Computed values

crystal & space group & method & remark & alloy formation enthalpy from the P21/c parent compounds P$_2$S$_3$ and P$_2$Se$_3$ [meV per atom] \\
\hline
P4SeS5 & P1 & PBE0-1/3 & doubtful: it includes the strain energy of another functional's geometry & 1.547 \\